crystal; symmetry; system; functional; density of electronic states g(E) within roughly 0.4 eV on either side of the Fermi level [states/eV per atom]
TiPtAl₅; P4/mmm; Si-for-Al substitution (12-fold site), 1 in 20; GGA-PBEsol; 0.501
Ca₃Pd₂Ag₇; C2/m; neutral Pd vacancy, 36-atom cell; HSE; 0.334
L12 ZrAl3; Pm-3m; -; LDA; 0.421
Y₅Sc₃; P4mm; neutral Sc vacancy (next to 6 Sc and 6 Y), 32-atom cell; HSE; 1.409
Sc₄Au₃In; R3̄m; neutral Sc on the Au site (8-fold site), 32-atom cell; GGA-PBEsol; 1.019
YPtAg₂; I4/mmm; Mg-for-Ag substitution, 1 in 18; HSE; 0.258
IrB3; P63/mmc; neutral Ir vacancy, 32-atom cell; mTASK; 0.270
Ti3AlC; R-3m; Pb substituting for Ti, 1 in 21; r²SCAN+SOC; 0.709